DFT results

Calculations on a two-dimensional crystal of FeVS2Te2 in Cm, No. 8 (thickness 1 layer) with vdW-DF-C09 yield a density of states within about 0.2 eV of the Fermi energy of 0.479 states/eV per atom, a spin polarization near EF of -10.76 % and a largest on-site spin moment of 0.992 μB. Calculations on a two-dimensional crystal of NbWTe4 with GGA-PBE (remark: doubtful) yield a density of states within about 0.4 eV of the Fermi energy of 0.556 states/eV per atom. With GGA-PBEsol, we obtain for In4N3Cl3 in Cm an average volume per atom of 21 Å^3/atom. Calculations on HfZrH4 in C2/m, No. 12 with GGA-PBE yield an a-axis lattice constant of 5.584 Å, a b-axis lattice constant of 3.514 Å, a c-axis length of 5.604 Å and a β (conventional cell) of 102.2 °. Calculations on a (010) thin film of Hg2ZnTe3 (around 13 Å thick, {110} surface in the parent cubic setting) with DFT-LDA yield an IP of 5.0 eV. With r2SCAN+D3(BJ), we obtain for a two-dimensional crystal of bismuth tellurochloride (BiTeCl) in P63mc, No. 186 (thickness 1 layer) (remark: doubtful) an IP of 7.1 eV. Calculations on a (010)-oriented surface of HgP4 in P21/c, No. 14 (t_film = 15.6 Å) with optB86b-vdW (remark: doubtful: it includes the strain energy of another functional's geometry) yield a surface formation energy of 0.8 J m⁻². Calculations on a (010)-oriented surface of GaAlB2N4 in Cm, No. 8 (t_film = 7.1 Å) with GGA-PBE yield an IP of 5.3 eV. With PET-OMat-S (machine-learned potential), we obtain for RuCoAl in Cmcm, No. 63 a B0 of 182 GPa. With GGA-PBEsol, we obtain for Ba3Sr2Ta2Nb2O15 in P3m1, No. 156 a ΔEf of -3.1 eV/atom. With GGA-PBEsol, we obtain for a (100) film of Pd2Au3 (about 8 Å thick ({211} on the underlying cubic axes), with Co for the outermost Pd) (remark: doubtful) a density of states within about 0.2 eV of the Fermi energy of 1.151 states/eV per atom. Calculations on a neutral Ge vacancy defect (Vac(Ge)) (site 1 of 3) in Sn2Ge3Se3Te2 in Cm, No. 8 (30-atom supercell, referenced to the pure elements) with vdW-DF-cx (remark: doubtful: it includes the strain energy of another functional's geometry) yield an E_f of 0.6 eV. With GGA-PBE, we obtain for a neutral Ge-on-Si antisite (Ge(Si)) in GeSiC2 in P-4m2, No. 115 (32-atom supercell, referenced to the pure elements) an E_f of 1.3 eV. Calculations on neutral H in an interstitial position (H(i)) in TiTaSi4 in Amm2, No. 38 (30-atom supercell, referenced to the pure elements) with r²SCAN yield an E_f of 1.5 eV. With PET-OMat-S (machine-learned potential), we obtain for PdNi5 in C2/m, No. 12 (remark: without LO-TO splitting) a highest phonon wavenumber at q = 0 (without LO–TO splitting) of 296 cm^-1. Calculations on a neutral Si vacancy defect (Vac(Si)) (site 2 of 2) in α-silicon nitride (28-atom simulation cell, N-rich chemical potentials) with PET-OMat-S (machine-learned potential) (remark: doubtful: the cell, or its vacuum, may be too small for this result) yield an E_f of 8.2 eV.